First-principles data

Crystal; Space group; Functional; Harmonic mean of the directional hole effective masses [m0]
Hf2TiS5Se; Cm; r²SCAN+rVV10; 0.399